Simulation summary

According to LAK on r²SCAN geometries, a Zn atom (bonded to 4 O; 3.75 Å from the defect) at interstitial H (charge -1; as a hydroxyl; nearest metals Zn at 2.2 Å, Zn at 2.4 Å, In at 2.8 Å, Ga at 2.9 Å and Zn at 3.1 Å) in amorphous InGaZnO4 (remark: such values missed their lab check; a learned potential made the glass; metals trap two of the electrons, and in HSE06 such forms are almost never as stable as charge +1; includes a lasting rearrangement of the glass) has a ⁶⁷Zn quadrupolar coupling constant C_Q of 23.2 MHz.

According to LAK on r²SCAN geometries, a Zn atom (bonded to 4 O; 3.62 Å from the defect) at an O vacancy (charge 0; the missing O was bonded to 4 Zn; nearest metals Zn at 1.4 Å, Zn at 1.7 Å, Zn at 2.1 Å, Zn at 2.5 Å and Zn at 3.6 Å) in a-InZnO (In:Zn = 1:5) (remark: such values missed their lab check; a learned potential made the glass) has a ⁶⁷Zn quadrupolar coupling constant C_Q of 19.0 MHz.